Calculated properties

crystal; system; method; a_iso(¹⁴N) [MHz]; nitrogen-14 anisotropic hyperfine parameter (A∥ − a)/2 [MHz]; ¹⁴N nuclear quadrupole coupling constant [MHz]; N↑ − N↓ in the atom's Voronoi cell [electrons]
β-silicon nitride; Ta(Si), charge 0, spin 1/2, about Cs symmetry, nucleus: N with 3 Si at 1.74 to 1.76 Å, 3.16 Å from the atom with the most spin; PBEsol on HSE06 geometries; 11.5; 0.91; -2.08; 0.033